HSE06 run on Nb11W (Immm, #71) finished: computed E_gap = 0.0 eV